Calculated properties

amorphous InGaZnO4 (cooled at 3 K/ps), Ga atom (bonded to 4 O; 3.44 Å from the defect) at an O vacancy holding one H (charge -1; as H on metal; the missing O was bonded to 2 In and 1 Zn; nearest metals In at 1.8 Å, In at 1.8 Å, Zn at 2.0 Å, Ga at 3.0 Å and Ga at 3.4 Å); HSE06 on r2SCAN geometries (remark: such values missed their lab check; a learned potential made the glass; metals trap two of the electrons, and in HSE06 such forms are almost never as stable as charge +1); ⁷¹Ga quadrupole coupling constant (C_Q): -20.0 MHz